Compound; Symmetry; Case; Theory; Remark; Surface energy [J/m²]
rutile SnO2; P42/mnm; (100) surface, 7.2 Å film; PBEsol; doubtful: it includes the strain energy of another functional's geometry; 1.31
HfWO4 (100); Pmn2_1, #31; 6.1 Å slab; PBE; -; 0.88
khatyrkite (CuAl2); -; (101) facet, 5.7 Å slab; WC; doubtful: it includes the strain energy of another functional's geometry; 1.27
NaK2Cl3 (11-20); P-3m1, #164; 8.6 Å slab; PBE+D3(BJ); doubtful: it includes the strain energy of another functional's geometry; 0.36